| Compound | Method | Mean Bader charge (Fe) [e] | Mean Bader charge (H) [e] | Mean Bader charge (P) [e] | Mean Bader charge (O) [e] |
|---|---|---|---|---|---|
| ludlamite Fe3(PO4)2·4H2O | r²SCAN+U | 1.54 | 0.64 | 3.87 | -1.46 |